Computed values

At the HSEsol level, Al2BiSbTe4 (P2/m) (remark: without LO-TO splitting) shows a top zone-centre optical mode of 255 cm-1. At the HSE level, cubic Mg3ZnO4 (Pm-3m) (at 15 GPa) shows a computed bandgap of 4.65 eV. At the PET-OMAD-S (machine-learned potential) level, monoclinic KNaIn2I2Br2 (P2/m) shows an E_f of -1.08 eV per atom. At the OFR2 level, orthorhombic BaCdAu2Ag (F222) shows a density of states within about 0.4 eV of the Fermi energy of 0.407 states/eV per atom. According to r2SCAN+SOC, monoclinic Ge5C3 (Cm) ((001)-plane biaxial strain: +1%) has a density of states within about 0.2 eV of the Fermi energy of 0.085 states/eV per atom. At the RPA@r2SCAN level, monoclinic B4N2AsP (Pm) (remark: doubtful: the cell and its end members may not have kept one structure) shows a mixing energy relative to B2NP and B2NAs in the Pmn21 structure of 9.471 meV atom⁻¹. At the HSE level, tetragonal IrNiCu (I4mm) (at 2.5 GPa) shows a computed bandgap of 0.00 eV. At the r²SCAN level, tetragonal Al2CO (aluminium monoxycarbide) (P-4m2) (remark: without LO-TO splitting) shows a top zone-centre optical mode of 817 cm-1. At the PET-OMAD-S (machine-learned potential) level, monoclinic HfTaNbSi6 (P2) shows a bulk modulus of 158 GPa. According to PET-MAD-S 1.6 (machine-learned potential), orthorhombic Ag3Au3TaNbS8 (C222) has a GH of 13.91 GPa, a VRH-averaged elastic modulus E of 35.64 GPa, a highest zone-center phonon frequency of the computed cell of 396.3 cm-1, a mixing energy relative to Ag6TaNbS8 and Au6TaNbS8 in the P-4m2 structure of -4.814 meV atom⁻¹, a Poisson's ratio (Hill) of 0.281 and a polycrystalline longitudinal sound velocity of 2.856 km/s. According to r²SCAN, monoclinic BiSb3O6 (Pc) has a mh* (harmonic average over directions) of 1.013 m_e, a highest zone-center phonon frequency of the computed cell of 687.3 cm-1 and a mixing energy relative to Bi2O3 and Sb2O3 in the Pccn structure of -6.37 meV atom⁻¹. At the SG4 level, cubic MgLa2Al (Fm-3m) shows a lowest optical phonon frequency at Γ (imaginary shown as negative) of 125.3 cm-1.